Q: What does HSE06 hybrid DFT give for a S_{O} center in cubic In₂O₃ (net spin 0 μB at charge +6 and 1 μB at charge +5) (remark: it has rearranged away from the named sites; the same atoms are lower as another defect; one charge is never the lowest (negative U); an unsure charge correction)?
A: The ΔQ (+6/+5) is 7.24 amu^½ Å and the largest shift in atomic position between the relaxed +6 and +5 charge states is 1.01 angstrom.

Q: What does HSE06 hybrid DFT give for Sn_{Si}-S_{Si} in diamond cubic Si (Fd-3m) (net spin 0 μB at charge +2 and 1 μB at charge +1)?
A: The ΔQ (+2/+1) is 0.69 amu^½ Å and the largest shift in atomic position between the relaxed +2 and +1 charge states is 0.04 angstrom.

Task: estimate the r2SCAN meta-GGA result for V_{C}-Cl_{C} in 4H-CSi (P6₃mc) (on the hexagonal site of C and the hexagonal site of C, net spin 0 μB at charge +1 and 1 μB at charge 0).
Answer: ΔQ (+1/0) 1.45 amu^½ Å and largest shift in atomic position between the relaxed +1 and 0 charge states 0.25 angstrom

Task: estimate the HSE06 hybrid DFT result for a S_{O} center in GaInO₄Zn (P2/m) (with its cations ordered, on the O site with 1 Ga + 3 In neighbours at a mean 2.15 Å, net spin 1 μB at charge +5 and 0 μB at charge +4, in a metastable form at charge +4) (remark: it has rearranged away from the named sites; one charge is never the lowest (negative U); an unsure charge correction).
Answer: ΔQ (+5/+4) 2.96 amu^½ Å and largest shift in atomic position between the relaxed +5 and +4 charge states 0.36 angstrom

Task: estimate the HISS result for Os on Al's site in alpha-Al2O3 (R-3c) (net spin 2 μB at charge +1 and 1 μB at charge 0).
Answer: ΔQ (+1/0) 0.98 amu^½ Å and largest shift in atomic position between the relaxed +1 and 0 charge states 0.09 angstrom

Q: What does DD-r2SCAN give for interstitial Ag in β-Si3N4 (P63/m) (net spin 0 μB at charge -1 and 1 μB at charge -2) (remark: one charge is never the lowest (negative U))?
A: The ΔQ (-1/-2) is 4.96 amu^½ Å and the largest shift in atomic position between the relaxed -1 and -2 charge states is 0.60 angstrom.

Q: What does HSE06 hybrid DFT give for interstitial hydrogen near the interfaces of Si₃N₄ with the two polar faces of GaN (2.5 Å into the amorphous Si3N4 from interface 2, the N face, (000-1), of GaN against Si3N4, bonded to 1 N at charge +1, bonded to 1 Si at charge -1) (remark: one site in one model; one charge is only metastable; its depth differs with its charge; this method missed its lab check; includes rebonding)?
A: The ΔQ (+1/-1) is 8.7 amu^½ Å.

Q: What does HSE06 hybrid DFT give for a Ta_{Hf} center in baddeleyite-type HfO₂ (net spin 0 μB at charge +1 and 1 μB at charge 0)?
A: The ΔQ (+1/0) is 1.39 amu^½ Å and the largest shift in atomic position between the relaxed +1 and 0 charge states is 0.10 angstrom.

Task: estimate the HISS result for a vacancy of Si in alpha-quartz SiO2 (P3221) (net spin 1 μB at charge -3 and 0 μB at charge -4, in a metastable form at charge -4) (remark: an unsure charge correction).
Answer: ΔQ (-3/-4) 10.69 amu^½ Å and largest shift in atomic position between the relaxed -3 and -4 charge states 0.83 angstrom

Task: estimate the HISS result for a Ga_{Hf} center in ordered Hf₀.₅Zr₀.₅O₂ (Pc) (net spin 1 μB at charge 0 and 0 μB at charge -1) (remark: the same atoms are lower as another defect).
Answer: ΔQ (0/-1) 3.44 amu^½ Å and largest shift in atomic position between the relaxed 0 and -1 charge states 0.25 angstrom

Q: What does HISS give for V_{Ge}-Sb_{Ge} in diamond-cubic Ge (Fd-3m) (net spin 1 μB at charge -2 and 0 μB at charge -3)?
A: The ΔQ (-2/-3) is 2.61 amu^½ Å and the largest shift in atomic position between the relaxed -2 and -3 charge states is 0.12 angstrom.

Task: estimate the HSE06 hybrid DFT result for a Nb_{Si} center in zinc-blende Si₀.₅Ge₀.₅ (an ordered alloy, net spin 1 μB at charge 0 and 2 μB at charge -1).
Answer: ΔQ (0/-1) 0.85 amu^½ Å and largest shift in atomic position between the relaxed 0 and -1 charge states 0.03 angstrom